MgGaF5 in C2221, S on F's site, site 4a at 0.66 0 0 by HSE06 hybrid DFT (remark: further charges may be stable) -> transition level ε(1+/3+) measured from the VBM 2.34 eV, transition level ε(1+/3+) measured down from the CBM 6.00 eV, transition level ε(0/1+) measured from the VBM 3.76 eV, transition level ε(0/1+) measured down from the CBM 4.58 eV, transition level ε(1-/0) measured from the VBM 5.26 eV, transition level ε(1-/0) measured down from the CBM 3.08 eV
SrLa2O4 (100) in Fd-3m, cubic, top layer half a layer of Sr, then 2 O by r2SCAN meta-GGA -> average surface energy 0.80 J/m², occupied surface-state energy relative to the VBM 0.50 eV, empty surface state depth below E_C 0.52 eV, mean surface stress (f_xx + f_yy)/2 (tension positive) 0.1 N/m
hexagonal Mn3Sn in P63/mmc, hexagonal, isolated Nb impurity by r2SCAN meta-GGA (remark: it replaces Mn) -> dissolution enthalpy under solute-saturated conditions 0.25 eV, ΔV 2.5 Å³ per solute atom, impurity moment μ_imp 0.8 μ_B
MgSnAsP in Cc, (001) surface, ending in half a plane of AsP over MgSn by r2SCAN+rVV10 -> average surface energy 0.92 J/m², occupied surface-state energy relative to the VBM 0.41 eV, empty surface state depth below E_C 0.38 eV, mean surface stress (f_xx + f_yy)/2 (tension positive) 1.0 N/m
MgPd5As in P4/mmm, (001) surface, ending in half a plane of As over 2 Pd by r2SCAN meta-GGA -> change in distance of the outermost As atoms from the slab midplane on relaxation -0.39 Å
zircon-type HoAsO4, interstitial arsenic by HSE06 hybrid DFT (remark: 4f levels left out) -> transition level ε(1-/0) measured from the VBM 4.51 eV, transition level ε(1-/0) measured down from the CBM 1.56 eV
BaZnF4 in Cmc21, orthorhombic, vacancy on the fluorine sublattice, 4a site at (0, 0.47, 0.36) by r2SCAN with HSE06 band edges -> E_ZPL (hole capture, initial charge -1) 4.74 eV, Franck–Condon relaxation energy on hole trapping by the -1 charge state 2.25 eV, mean phonon energy of the q → q + 1 hole-capture transition with q = -1 32 meV, lower bound on the Huang–Rhys factor S for hole capture in charge state -1 69.4, classical activation barrier to radiationless hole capture at a centre of charge -1 0.69 eV, PL peak position for radiative hole capture by the -1 charge state 2.50 eV
RhBi3 (100) in Pnma, orthorhombic, top layer Bi, then RhBi by r2SCAN+rVV10 -> work function 4.07 eV